Compound  Symmetry  Method  Volume per atom [Å³ per atom]
CuCo2Se3  P3m1  r²SCAN+rVV10  17